With r2SCAN, we obtain for Al on Si's site next to interstitial C in diamond cubic Si in Fd-3m (charge 0, C2v symmetry, local vibrational mode: the 2nd highest of 3, shared by the defect's C and Al) a mode kinetic energy fraction on the defect C of 0.71, a mode kinetic energy fraction on the defect Al of 0.27 and an angle between ⟨100⟩ and the displacement of the defect C atom of 0 °. With r2SCAN, we obtain for a nitrogen interstitial defect in monoclinic hafnium dioxide in #14 (charge +2, C1 symmetry, local vibrational mode: the highest of 2) a mode kinetic energy fraction on the defect N of 0.63, a fraction of the mode's kinetic energy on one O atom 1.36 Å from the defect N atom of 0.23 and a fraction of the mode's kinetic energy on one O atom 1.38 Å from the defect N atom of 0.14. With r2SCAN, we obtain for an oxygen interstitial defect next to an oxygen interstitial defect in 4H-carborundum in #186 (4H polytype, charge 0, Cs symmetry, local vibrational mode: the 2nd highest of 4) a fraction of the mode's kinetic energy on a C atom 1.39 Å from the defect's O atom of 0.43, a proportion of the vibrational mode's kinetic energy carried by the defect O with the larger separation from its closest C of 0.30, a fractional contribution to the mode's kinetic energy from the defect oxygen atom whose nearest carbon neighbour is closer of 0.18 and an angle of the vibration direction to the c-axis for the defect's oxygen atom with the greater distance to its nearest carbon neighbor of 84 °. With r2SCAN, we obtain for a hydrogen interstitial defect next to a hydrogen interstitial defect in wurtzite gallium mononitride (charge 0, C3v symmetry, local vibrational mode: the highest of 3, mainly a stretch of H-H) a fractional contribution to the mode's kinetic energy from the defect's other hydrogen atom of 0.51, a kinetic energy distribution (KED) fraction for one of the two H atoms in the defect of 0.49 and an inclination to the c axis of the motion of the other atom of the defect's hydrogen pair of 0 °. With r2SCAN, we obtain for a hydrogen interstitial defect in β-trisilicon tetranitride (charge +1, C3 symmetry, local vibrational mode: the 2nd highest of 3, a bend or wag of H across its bond to N, 2-fold degenerate) a mode kinetic energy fraction on the defect H of 0.93 and a fraction of the mode's kinetic energy on one N atom 1.08 Å from the defect H atom of 0.04. With r2SCAN, we obtain for carbon on the silicon site next to magnesium on the silicon site in alpha-quartz silicon(IV) oxide (charge -2, C1 symmetry, local vibrational mode: the 2nd highest of 4, mostly of atoms other than the defect's C, in a phonon gap) a fraction of the mode's kinetic energy on one O atom 1.46 Å from the defect C atom of 0.33, a modal KE fraction (nearby Si, maximum of 3 values) of 0.18, a fraction of the mode's kinetic energy on one O atom 1.45 Å from the defect C atom of 0.15, a mode kinetic energy fraction on the defect C of 0.09, a fraction of the mode's kinetic energy on one O atom 1.44 Å from the defect C atom of 0.08 and a mode kinetic energy fraction on the 2nd-largest contributor of 3 nearby Si atoms of 0.05. With r2SCAN, we obtain for nitrogen on the oxygen site next to a hydrogen interstitial defect in hafnon (hafnium(IV) silicate) (charge 0, C1 symmetry, local vibrational mode: the 2nd highest of 3, a bend or wag of H across its bond to N) (remark: may lie within the host's longitudinal optical band) a mode kinetic energy fraction on the defect H of 0.77, a mode kinetic energy fraction on the defect N of 0.14, a fraction of the mode's kinetic energy on a Si atom 1.70 Å from the defect's N atom of 0.03 and an angle between the c axis and the displacement of the defect H atom of 64 °. With r2SCAN, we obtain for Be on Ga's site next to interstitial H in β-Ga2O3 in C2/m (charge 0, at a 4-fold site of Ga, Cs symmetry, local vibrational mode: the highest of 3, mainly a stretch of O-H) a mode kinetic energy fraction on the defect H of 0.94 and a fraction of the mode's kinetic energy on one O atom 0.97 Å from the defect H atom of 0.06. Calculations on hafnium on the aluminum site next to a hydrogen interstitial defect in corundum (aluminium oxide) (charge -1, C1 but nearly C3 symmetry, local vibrational mode: the 3rd highest of 3) with r2SCAN yield a mode kinetic energy fraction on the defect H of 0.93, a fraction of the mode's kinetic energy on one O atom 2.07 Å from the defect H atom of 0.02 and an angle between the c axis and the displacement of the defect H atom of 89 °.